First-principles data

We ran DFT (PBEsol) on Ni<sub>2</sub>CoFeMn<sub>4</sub> (Pmmm) (superlattice period 1 + 1) (remark: doubtful) and found that its formation enthalpy is 0.03 eV per atom.

We ran DFT (r2SCAN) on ordered RuSi<sub>0.5</sub>Ge<sub>0.5</sub> (R-3m) (superlattice period 4 + 4) and found that its density ρ is 9.637 g/cm³, its mean nearest-neighbour distance is 2.514 angstrom, its lattice parameter a is 4.193 angstrom, its c-axis length is 41.13 angstrom, its mean bond length at the Si site for 8-fold coordination is 2.541 angstrom and its mean bond length at the Ge site for 8-fold coordination is 2.597 angstrom.

When PbSnCa<sub>2</sub>AsP (P4mm) (superlattice period 1 + 1) is calculated with hybrid DFT (HSE06), the formation enthalpy is -0.75 eV per atom.

When NiCuO<sub>2</sub> (P-4m2) (superlattice period 2 + 2) is calculated with hybrid DFT (HSE06), the calculated energy gap is 0.00 eV. As measured, NiCuO2 (phase not stated) has a band gap of 2.4 eV (sol-gel film on p-Si).

When Li2PbPH (Cmcm) is calculated with r²SCAN-L, the DOS within ~0.4 eV of E<sub>F</sub> is 0.104 states/eV per atom.

When MnVNbZr (P4/mmm) (superlattice period 1 + 1) is calculated with BEEF-vdW, the formation enthalpy is 0.04 eV per atom.

When TaTeSe<sub>3</sub> (Ama2) is calculated with TASK, the DOS within ~0.4 eV of E<sub>F</sub> is 0.274 states/eV per atom.

We ran rVV10 on YLuTa2S8 (P2/m) (2 + 2 superlattice) and found that its atomic volume is 23.0 A^3/atom.

We ran DFT (r2SCAN) on ordered MoSi<sub>0.5</sub>Ge<sub>1.5</sub> (Amm2) and found that its DOS within ~0.4 eV of E<sub>F</sub> is 0.168 states/eV per atom, its G<sub>H</sub> is 161.5 GPa, its E<sub>VRH</sub> is 375.6 GPa, its ν<sub>H</sub> is 0.163, its speed of sound (longitudinal, polycrystalline) is 6.956 km s⁻¹ and its transverse acoustic velocity v<sub>T</sub> in polycrystalline form is 4.413 km s⁻¹.

We ran DFT (r2SCAN) on AgCuP<sub>2</sub>N<sub>4</sub> (P222<sub>1</sub>) (superlattice period 2 + 2) and found that its atomic volume is 10.3 A^3/atom.

We ran WC on rocksalt scandium mononitride and found that its DOS within ~0.4 eV of E<sub>F</sub> is 0.041 states/eV per atom, its G<sub>H</sub> is 166.6 GPa, its E<sub>VRH</sub> is 396.7 GPa, its c<sub>11</sub> is 427.9 GPa, its c<sub>12</sub> is 106.5 GPa and its c<sub>44</sub> is 170.7 GPa.

We ran DFT (r2SCAN) on Li2MnBr4 (Cmmm) and found that its atomic volume is 23.8 A^3/atom.

When NbScN<sub>2</sub> (R3m) is calculated with DFT (r2SCAN) (remark: doubtful: the gap is so narrow that the bands may be inverted), the hole conductivity effective mass (directional harmonic mean) is 0.075 m0.

We ran DD-r²SCANH on Zn<sub>2</sub>YLaAs<sub>2</sub>O<sub>2</sub> (P4mm) (superlattice period 1 + 1) and found that its calculated energy gap is 1.67 eV.

When BiSr<sub>4</sub>SbBr<sub>2</sub> (P2<sub>1</sub>/m) (superlattice period 2 + 2) is calculated with PET-OMat-S (machine-learned potential), the formation enthalpy is -1.44 eV per atom.

We ran DFT (r2SCAN) on Ni<sub>3</sub>Cu<sub>3</sub>MoTa (P-6m2) (superlattice period 1 + 1) and found that its formation enthalpy is 0.12 eV per atom.